Compound	Space group	Method	Mean shortest distance from S to any other atom [Å]
Sb4S3Te3	Cm	PBEsol	2.538